Calculated properties

Ba2RuCuN (P4/mmm) by DFT (LDA) (remark: doubtful: it includes the strain energy of another functional's geometry) -> formation enthalpy -0.26 eV atom⁻¹
TiNbWAl9 (Fmm2) by PET-OMAD-S (machine-learned potential) -> formation enthalpy -0.33 eV atom⁻¹